Simulation summary

* 3C-silicon carbide, Sb-for-C substitution (SbC), q = +1, defect density 1×10²⁰ cm⁻³, without phonon-carrier scattering: HSE06 (partly with r2SCAN force constants) + T-matrix and Boltzmann transport (remark: the same calculation in r2SCAN missed its lab check on dopants that give free carriers; the defect's scattering is probably a little low; may not be converged in the phonon mesh) κ_ph at T = 200 K 233 W/(m·K), κ_ph at T = 400 K 153 W/(m·K), κ_ph at T = 600 K 115 W/(m·K)